TaCrMo2N4 (P-6m2), -0.75% uniaxial strain along [11-20] | DFT-r2SCAN | average volume per atom: 9.7 Å^3/atom
Si2GeSn (Cm) | DFT-PBEsol | shortest Ge–neighbor distance in the first coordination shell: 2.375 Å | maximum distance from Ge to its first-shell neighbors: 2.645 Å